r²SCAN+rVV10 predicts that the (11-20) facet of ZnCuTe2 in No. 156 (6.2 Å thick) has a work function of 5.48 eV.

EV93 gives the (10-10) facet of Al2GaN3 in No. 157 (14.1 Å thick) an electron affinity of 2.45 eV.

r2SCAN predicts that In2MnGeO6 in No. 146 has a lattice constant a of 5.311 Å and a lattice constant c of 14.09 Å.

r²SCAN+D3(BJ) predicts that a N substitutional on O in TeOF2 in No. 29 (25% N-doped) has a net spin moment of the cell of 1 μB and a largest spin moment on one atom of 0.329 μB.

PBEsol gives a Hg substitutional on Al in Al2SrSe4 in No. 66 (1 in every 16 substituted) a computed widest gap near the Fermi level of 2.624 eV and a computed gap between filled and empty levels of 0.000 eV.

LDA gives MoZrSe4 in No. 8 a density of states within about 0.4 eV of the Fermi level of 0.377 states/eV per atom.

r2SCAN predicts that a neutral Ga vacancy in GaZn2Ir4Ti in No. 123 (32-atom simulation cell) has a mean outward shift of the defect site's first shell of neighbours of 0.001 Å and a largest shift of a host atom of 0.068 Å.

HSE06 predicts that the (001) facet of TiSiO4 in No. 113 (17.1 Å thick) has an ionization energy of 5.92 eV.